{"formula": "aluminum nitride", "case": "N-on-Al antisite (N_Al), spin-polarized, total moment 1 μB at charge state -3 and 0 μB at charge state -4, not the lowest-energy structure but a metastable one at charge state -3", "xc": "HISS", "remark": "an unsure charge correction; such values missed their lab check", "vertical photoionization energy for electron emission from charge state -4 [eV]": 2.77, "Eem^vert (h⁺ capture, initial q = -4) [eV]": 3.85}
{"formula": "β-silicon nitride", "case": "interstitial Au atom (Au_i), overall spin moment 1 μB when the defect charge is -2, 0 μB when it is -3", "xc": "DD-r²SCAN", "remark": "one charge is never the lowest (negative U); such values missed their lab check", "vertical photoionization energy for electron emission from charge state -3 [eV]": 2.31, "Eem^vert (h⁺ capture, initial q = -3) [eV]": 4.64, "vertical hole photoionization energy of the defect in charge state -2 [eV]": 6.91}
{"formula": "InGaZnO4", "sg": "P2/m", "case": "N on O's site, with its cations ordered, on the O site with 2 Ga + 2 Zn neighbours at a mean 2.03 Å, net spin 1 μB at charge 0 and 0 μB at charge -1", "xc": "HSE06", "remark": "such energies were too low in their lab check", "vertical photoionization energy for electron emission from charge state -1 [eV]": 1.91, "Eem^vert (h⁺ capture, initial q = -1) [eV]": 1.11}
{"formula": "baddeleyite (zirconium dioxide)", "case": "Te replacing O (Te_O), O site type: 4 × Zr at mean 2.21 Å, spin polarization 1 μB at q = +5 and 0 μB at q = +4, metastable minimum used for q = +4", "xc": "r2SCAN", "remark": "it has rearranged away from the named sites; one charge is never the lowest (negative U); an unsure charge correction; the host also self-traps holes; such energies were too low in their lab check", "vertical hole photoionization energy of the defect in charge state +5 [eV]": 1.52}
{"formula": "monoclinic hafnia", "case": "Ir replacing Hf (Ir_Hf), spin-polarized, total moment 0 μB at charge state -5 and 1 μB at charge state -6, not the lowest-energy structure but a metastable one at charge state -5", "xc": "HISS", "remark": "the same atoms are lower as another defect; an unsure charge correction; such values missed their lab check", "vertical photoionization energy for electron emission from charge state -6 [eV]": 1.74}
{"formula": "zinc-blende Si0.5Ge0.5", "case": "interstitial B atom (B_i), chemically ordered alloy, total spin moment of 1 μ_B in the 0 charge state and 0 μ_B in the -1 charge state, with the -1 state in a metastable geometry", "xc": "HISS", "remark": "one charge is never the lowest (negative U); a lower electronic state was found; such values missed their lab check", "vertical photoionization energy for electron emission from charge state -1 [eV]": 0.43, "Eem^vert (h⁺ capture, initial q = -1) [eV]": 0.92}
{"formula": "β-Ga2O3", "sg": "C2/m", "case": "As on O's site, on the O site with 3 Ga neighbours at a mean 1.91 Å, net spin 0 μB at charge +3 and 1 μB at charge +2, in a metastable form at charge +3", "xc": "HSE06", "remark": "it has rearranged away from the named sites; one charge is never the lowest (negative U); such energies were too low in their lab check", "vertical photoionization energy for electron emission from charge state +2 [eV]": 3.64}
{"formula": "gallium nitride", "case": "Cu replacing Ga (Cu_Ga), overall spin moment 1 μB when the defect charge is -1, 0 μB when it is -2", "xc": "r2SCAN", "remark": "such energies were too low in their lab check", "vertical photoionization energy for electron emission from charge state -2 [eV]": 0.49, "Eem^vert (h⁺ capture, initial q = -2) [eV]": 1.88}
{"formula": "4H-silicon carbide", "case": "complex of F replacing C and the Si vacancy (F_C–V_Si), on the hexagonal site of C and the quasi-cubic site of Si, magnetic moment 0 μB at charge -1 and 1 μB at charge -2, metastable configuration at charge -2", "xc": "HISS", "remark": "such values missed their lab check", "vertical photoionization energy for electron emission from charge state -2 [eV]": 1.41, "Eem^vert (h⁺ capture, initial q = -2) [eV]": 2.27, "vertical hole photoionization energy of the defect in charge state -1 [eV]": 3.65}
{"formula": "α-quartz SiO2", "sg": "P3221", "case": "Zr on Si's site, net spin 0 μB at charge 0 and 1 μB at charge -1", "xc": "HISS", "remark": "the same atoms are lower as another defect; such values missed their lab check", "vertical photoionization energy for electron emission from charge state -1 [eV]": 2.43, "Eem^vert (h⁺ capture, initial q = -1) [eV]": 6.55}
{"formula": "diamond cubic Si", "sg": "Fd-3m", "case": "interstitial Co, net spin 2 μB at charge +1 and 1 μB at charge 0", "xc": "HISS", "remark": "the spin is unsure; a lower electronic state was found; one charge would lose its carrier to a band; such values missed their lab check", "vertical photoionization energy for electron emission from charge state 0 [eV]": 0.14, "Eem^vert (h⁺ capture, initial q = 0) [eV]": 1.28}
{"formula": "α-aluminum oxide", "sg": "R-3c", "case": "P replacing Al (P_Al), overall spin moment 0 μB when the defect charge is -2, 1 μB when it is -3", "xc": "HSE06", "remark": "one charge is never the lowest (negative U); such energies were too low in their lab check", "vertical photoionization energy for electron emission from charge state -3 [eV]": 2.99, "Eem^vert (h⁺ capture, initial q = -3) [eV]": 5.12}